Simulation summary

Compound & Symmetry & Method & Mixing energy relative to In2PSb and Ga2PSb in the P-4m2 structure [meV atom⁻¹] \\
\hline
InGa3P2Sb2 & Fmm2 & PBE+D3(BJ) & 8.182 \\